Computed values

Compound & Space group & Case & Theory & Remark & Result \\
\hline
LaAuPb & No. 186 & - & MACE-MPA-0 (machine-learned potential) & without LO-TO splitting & highest-frequency Γ mode without LO–TO splitting 120 cm^-1 \\
BaGaGeF & No. 129 & - & r2SCAN & doubtful & DOS near E$_F$ (about ±0.2 eV) 0.094 states/eV per atom \\
ZrTiV$_3$Fe & No. 160 & - & r2SCAN & - & enthalpy of formation -0.05 eV per atom \\
FeCu2Al4 & R3m & R3m order with 50% unlike pairs & PBEsol & - & E − E(R$\bar{3}$m order, 100% unlike pairs) 49.58 meV per atom \\
BaZrPd2Sb2 & P-3m1 & -1.5% biaxial strain in the (0001) plane & MS-PBEl & - & cell volume per atom 24.4 Å³ per atom \\
CuNb2Sb3 & P-4m2 & - & rev-vdW-DF2 & - & cell volume per atom 20.5 Å³ per atom \\
Zr$_2$Co$_3$Ni & No. 166 & - & SevenNet-l3i5 (machine-learned potential) & - & lowest optical phonon frequency at Γ (imaginary shown as negative) 107.9 cm^-1 \\
B2 RhGa & - & - & HSE06 & - & computed energy band gap 0.00 eV \\
ScGe$_2$InTe$_5$ & No. 156 & with the lattice vectors of ScGe$_2$BiTe$_5$ & MN12-SX & - & computed energy band gap 0.47 eV \\
SrPb2Te3 & P-3m1 & - & LDA & - & electron band mass 0.16 mₑ \\
K$_3$Tl$_3$H$_4$F$_2$ & No. 5 & - & r²SCAN+D3(BJ)-ATM+SOC & - & enthalpy of formation -0.75 eV per atom \\
LiLa$_2$RuO$_6$ & No. 14 & +2.4% equibiaxial strain in (001) & r2SCAN & - & computed energy band gap 1.01 eV \\
TiMo & P4/nmm & on the lattice of MoW & PBEsol & - & DOS near E$_F$ (about ±0.2 eV) 1.428 states/eV per atom; average Fermi velocity 3.333 10⁵ m/s \\
ordered Ta$_{0.5}$Nb$_{0.5}$Co$_2$Al & No. 123 & - & PBEsol & - & cell volume per atom 12.8 Å³ per atom \\
TiIn$_7$ & No. 225 & - & PBEsol & - & lowest optical phonon frequency at Γ (imaginary shown as negative) 34.48 cm^-1 \\
ZrTiCu & Cmmm & - & r2SCAN & - & DOS near E$_F$ (about ±0.2 eV) 0.537 states/eV per atom; G$_{VRH}$ 52.76 GPa; Young's modulus (Voigt–Reuss–Hill average) 138.1 GPa; Poisson's ratio ν$_H$ in the Hill approximation 0.309; longitudinal wave speed c$_L$ in a polycrystal 5.429 km/s; aggregate shear-wave velocity V$_S$ 2.853 km/s \\
TaHf$_2$S$_3$Se$_3$ & No. 8 & with the lattice vectors of TaPt$_2$S$_3$Se$_3$ & r²SCAN+rVV10 & - & average nearest-neighbor distance 2.520 Å; average nearest-neighbor distance at the 6-coordinate Hf site 2.571 Å \\
A15 Mo3Si & Pm-3n & - & HISS & - & DOS near E$_F$ (about ±0.2 eV) 0.342 states/eV per atom \\
FeNiGa$_2$ & No. 123 & - & PBEsol+DMFT & - & largest lasting magnetic moment of any d shell in the paramagnetic regime 0.466 μB; max. d-shell μ$_{inst}$ 1.760 μB; quasiparticle mass enhancement 1/Z 1.572 \\
FeIr$_3$Ga$_2$ & No. 123 & +2% equibiaxial strain in (110) & LDA & - & total magnetic moment per atom 0.66 μB/atom \\
In$_3$B$_2$As$_2$Sb$_3$ & No. 8 & - & PET-OMAD-S (machine-learned potential) & without LO-TO splitting & highest-frequency Γ mode without LO–TO splitting 557 cm^-1 \\
MnNi$_7$ & No. 225 & - & HSEsol & - & total magnetic moment per atom 1.15 μB/atom \\
Al$_3$BP$_4$ & No. 160 & - & revTPSS & - & cell volume per atom 18.4 Å³ per atom \\
Co$_4$CuSe$_8$ & No. 216 & -1.2% [001] uniaxial strain & PBEsol & - & cell volume per atom 17.9 Å³ per atom \\